DFT results

Formula, Functional, Shortest adatom–Se bond length at the saddle point of the hop with the lowest activation energy [Å], "Δz from the clean surface's topmost atom, at the saddle point of the hop with the lowest activation energy [Å]", Bader partial charge at the lowest-barrier hop's transition state [e], Adatom spin moment magnitude (Hirshfeld) at the lowest-barrier hopping saddle point [μB]
single Pt atom adsorbed on monolayer 1T-HfSe2, r2SCAN+rVV10, 2.35, 0.24, -0.42, 0.00
one Co adatom on monolayer WSe2 stretched biaxially by 3%, r2SCAN+rVV10, 2.38, 1.59, 0.34, 2.45